Simulation summary

| Compound | Symmetry | Theory | Enthalpy of formation [eV atom⁻¹] |
|---|---|---|---|
| Zr3Ti3NiAs2 | P-62m | r2SCAN | -0.85 |
| ZnPtO3 | R-3 | r2SCAN | -1.01 |